DFT results

Formula  Space group  System  Functional  Result
Li3PSe3S  Cm  -  r²SCAN  ΔEf -0.9 eV/atom
Rb2SeO2F4  I4/mmm  -  HSE  V/N 18 Å³/atom
InGa  Fd-3m  -  r²SCAN  V/N 23 Å³/atom
cubic Laves phase NbCr2  -  uniaxial strain ε = +1.6% along [001]  HISS+SOC  calculated Eg 0.0 eV
BaAg2Si2  I4/mmm  -  LDA (VWN)  calculated Eg 0.0 eV
BeO  P42/mnm  +4.5% biaxial strain in the (110) plane, other dimensions held  GGA-PBEsol  strain energy 43.96 meV per atom; average in-plane normal stress (+ tensile, − compressive) 20.05 GPa
AgTlI4  I-4  pressure: 3 GPa  HSE  calculated Eg 1.4 eV
HfScAg8  P4/m  -  MACE-MPA-0 (machine-learned potential)  lowest optical phonon frequency at Γ (imaginary shown as negative) 81.46 cm⁻¹